First-principles data

## Al2O3(1-102) (α phase, clean surface), surface Al atom (bonded to 5 O, and to Br of the adsorbate; 0.1 Å below the adsorbate-free surface's top heavy atom) beside reacted HBr (split into Br (on Al) and H (on O)), 0.82 nm⁻² coverage
r2SCAN ΔSCF on r2SCAN+rVV10 geometries results
remark: its lab check passed, but had no case like this; its calibration, in a metal, may not carry over; other products may be lower
Al 2p3/2 BE (vs. E_vac of the adsorbate-free surface, one-point calibration to experiment): 79.21 eV

## (111) face of TiN with NH filling all positions of the missing next nitrogen layer, Al atom (bonded to 3 Cl, and to N of the surface) of intact adsorbed AlCl3, 1.08 nm⁻² coverage
PBEsol ΔSCF on r2SCAN+rVV10 geometries results
remark: its lab check passed, but had no case like this; an idealized termination; its calibration, in a metal, may not carry over; a bond of the surface opens
Al 2p3/2 binding energy (referenced to the Fermi level, calibrated to one measured line): 74.30 eV

## bare Al(111) slab, surface Al atom (bonded to 6 Al, and to C of the adsorbate; 0.6 Å above the adsorbate-free surface's top heavy atom; one of 2 alike) beside the adsorbed product of the step AlMe2* → AlMe* + Me* (earlier: AlMe3 monomer dissociates at its bond to Me), 0.91 nm⁻² coverage
PBEsol ΔSCF on r2SCAN+rVV10 geometries results
remark: its lab check passed, but had no case like this; the product may have lower forms
Al 2p3/2 binding energy (referenced to the Fermi level, calibrated to one measured line): 72.66 eV
Al 2p3/2 binding energy shift relative to the substrate peak: 0.02 eV

## pristine AlN(10-10), surface Al atom (bonded to 3 N, and to Ru of the adsorbate; 0.3 Å above the adsorbate-free surface's top heavy atom) beside intact adsorbed Ru(EtCp)2, 0.59 nm⁻² coverage
PBEsol ΔSCF on r2SCAN+rVV10 geometries results
remark: its lab check passed, but had no case like this; partly dissociated, with a bond stretched by over 18%; its calibration, in a metal, may not carry over
Al 2p3/2 BE (vs. E_vac of the adsorbate-free surface, one-point calibration to experiment): 77.70 eV

## a-HfO2 with OH coverage of 6.7 nm⁻², Al atom (in C4H10AlO; bonded to O and C, and to 2 O of the surface) of the adsorbed product of the step O-H* + AlMe2(OiPr) → O-AlMe(OiPr)* + CH4, 0.84 nm⁻² coverage
r2SCAN ΔSCF on r2SCAN+rVV10 geometries results
remark: its lab check passed, but had no case like this; one small patch, and a learned potential made the glass; its calibration, in a metal, may not carry over; the product may have lower forms
Al 2p3/2 BE (vs. E_vac of the adsorbate-free surface, one-point calibration to experiment): 77.96 eV

## bare W(110) slab, Al atom (bonded to 4 W of the surface) of the adsorbed product of the step AlMe* → Al* + Me* (earlier: AlMe3 monomer dissociates at its bond to Me, then the fragment gives Me to the face), 0.88 nm⁻² coverage
PBEsol ΔSCF on r2SCAN+rVV10 geometries results
remark: its lab check passed, but had no case like this; its calibration, in a metal, may not carry over; the product may have lower forms
Al 2p3/2 binding energy (referenced to the Fermi level, calibrated to one measured line): 71.83 eV